DFT results

bare Ru(0001) surface, ordered monolayer of the amine C6H7N (R-NH2 → RNH2*, R = phenyl); r2SCAN+rVV10 on rev-vdW-DF2 geometries (remark: not checked against measurements; a small difference, which magnifies errors); reaction energy ΔE_r per molecule inserted into the monolayer (from 3.17 to 3.97 molecules/nm², negative if downhill) -0.9 eV
bare W(110) surface, ordered monolayer of the carboxylic acid C13H26O2 (R-COOH → RCOO* + ½ H2, R = dodecyl); optB88-vdW on rev-vdW-DF2 geometries (remark: not checked against measurements; a small difference, which magnifies errors); reaction energy ΔE_r per molecule inserted into the monolayer (from 4.04 to 4.72 molecules/nm², negative if downhill) -4.0 eV
clean (-111) surface of monoclinic HfO2, ordered monolayer of the amine C10H6F17N (R-NH2 → RNH2*, R = 1H,1H,2H,2H-perfluorodecyl); optB88-vdW on rev-vdW-DF2 geometries (remark: not checked against measurements; a small difference, which magnifies errors); reaction energy ΔE_r per molecule inserted into the monolayer (from 2.29 to 3.44 molecules/nm², negative if downhill) -1.8 eV
SiO2(0001) (α-quartz, 9.7 geminal SiOH/nm²), ordered monolayer of the silanetriol C8H20O3Si (O-H* + R-Si(OH)3 → O-Si(OH)2R* + H2O, R = octyl); r2SCAN+rVV10 on rev-vdW-DF2 geometries (remark: not checked against measurements; the silanes aren't cross-linked; a small difference, which magnifies errors); reaction energy ΔE_r per molecule inserted into the monolayer (from 3.25 to 4.87 molecules/nm², negative if downhill) -1.1 eV
clean anatase TiO2(101) surface, ordered monolayer of the thiol C12H26S (R-SH → RS* + H*, R = dodecyl, H* on a surface anion); BEEF-vdW on rev-vdW-DF2 geometries (remark: not checked against measurements; a small difference, which magnifies errors; at one density or more, protons moved, so the layer isn't quite the equation's product); reaction energy ΔE_r per molecule inserted into the monolayer (from 2.58 to 3.45 molecules/nm², negative if downhill) -1.0 eV; reaction energy ΔE_r per molecule inserted into the monolayer (from 3.45 to 5.17 molecules/nm², negative if downhill) -0.3 eV
non-crystalline Al2O3 with 7.2 surface OH groups per square nanometer, inhibitor layer of butyl(dimethylamino)dimethylsilane (bound by SiMe2(nBu)(NMe2) + H* → SiC6H15* + C2H7N), 1.11 nm² cell; optB88-vdW//r2SCAN+rVV10 (remark: r2SCAN+rVV10 missed its lab check on layers' densities and losses; one patch of a glass that a learned potential made; the slab has a lower form); mean reaction energy of the molecules added between 0 and 0.9 per nm² -1.49 eV; mean reaction energy of the molecules added between 0.9 and 1.8 per nm² -1.46 eV; mean reaction energy of the molecules added between 1.8 and 2.7 per nm² -1.08 eV; mean reaction energy of the molecules added between 2.7 and 3.6 per nm² -0.34 eV
clean (100)-oriented TiN surface, inhibitor layer of 3-hexyne (bound by hexyne → C6H9* + ½ H2), 1.78 nm² cell; optB88-vdW//r2SCAN+rVV10 (remark: r2SCAN+rVV10 missed its lab check on layers' densities and losses; its electronic state is in doubt); mean reaction energy of the molecules added between 0 and 0.6 per nm² -0.86 eV; mean reaction energy of the molecules added between 0.6 and 1.1 per nm² -1.01 eV; mean reaction energy of the molecules added between 1.1 and 1.7 per nm² -1.11 eV; mean reaction energy of the molecules added between 1.7 and 2.2 per nm² -0.99 eV; mean reaction energy of the molecules added between 2.2 and 2.8 per nm² -0.49 eV; mean reaction energy of the molecules added between 2.8 and 3.4 per nm² 0.24 eV
bare Cu(100) surface, ordered monolayer of the carboxylic acid C3H6O2 (R-COOH → RCOO* + ½ H2, R = ethyl); optB88-vdW on rev-vdW-DF2 geometries (remark: not checked against measurements; a small difference, which magnifies errors); reaction energy ΔE_r per molecule inserted into the monolayer (from 3.94 to 4.51 molecules/nm², negative if downhill) -1.4 eV; reaction energy ΔE_r per molecule inserted into the monolayer (from 4.51 to 5.26 molecules/nm², negative if downhill) -1.4 eV
clean (001) surface of monoclinic WO3, ordered monolayer of the sulfonic acid C10H5F17O3S (R-SO3H → RSO3* + H*, R = 1H,1H,2H,2H-perfluorodecyl, H* on a surface anion); r2SCAN+rVV10 on rev-vdW-DF2 geometries (remark: not checked against measurements; a small difference, which magnifies errors; at one density or more, protons moved, so the layer isn't quite the equation's product); reaction energy ΔE_r per molecule inserted into the monolayer (from 1.84 to 3.69 molecules/nm², negative if downhill) -2.4 eV
clean (-111) surface of monoclinic ZrO2, ordered monolayer of the carboxylic acid C5H10O2 (R-COOH → RCOO* + H*, R = butyl, H* on a surface anion); optB88-vdW on rev-vdW-DF2 geometries (remark: not checked against measurements; a small difference, which magnifies errors); reaction energy ΔE_r per molecule inserted into the monolayer (from 2.25 to 4.51 molecules/nm², negative if downhill) -1.7 eV
wurtzite CoO(0001) with 5.7 bridging OH per nm² (a model of cobalt's native oxide), inhibitor layer of acetic acid (bound by AcOH + OH* → C2H3O2* + H2O), 1.40 nm² cell; HSE06-D3(BJ)//r2SCAN+rVV10 (remark: r2SCAN+rVV10 missed its lab check on layers' densities and losses); mean reaction energy of the molecules added between 0 and 0.7 per nm² -0.99 eV; mean reaction energy of the molecules added between 0.7 and 1.4 per nm² -0.98 eV; mean reaction energy of the molecules added between 1.4 and 2.1 per nm² -0.97 eV; mean reaction energy of the molecules added between 2.1 and 2.8 per nm² -1.08 eV; mean reaction energy of the molecules added between 2.8 and 3.6 per nm² -0.98 eV; mean reaction energy of the molecules added between 3.6 and 4.3 per nm² -0.99 eV
dimerized (100) face of Si0.5Ge0.5 (2×1 reconstruction, every dimer atom singly H-terminated), inhibitor layer of (dimethylamino)trimethylsilane (bound by SiMe3(NMe2) + H* → SiC3H9* + C2H7N), 1.22 nm² cell; HSE06-D3(BJ)//r2SCAN+rVV10 (remark: r2SCAN+rVV10 missed its lab check on layers' densities and losses; this layer may not form); mean reaction energy of the molecules added between 0 and 0.8 per nm² -0.33 eV; mean reaction energy of the molecules added between 0.8 and 1.6 per nm² -0.38 eV; mean reaction energy of the molecules added between 1.6 and 2.4 per nm² 0.09 eV; mean reaction energy of the molecules added between 2.4 and 3.3 per nm² 0.30 eV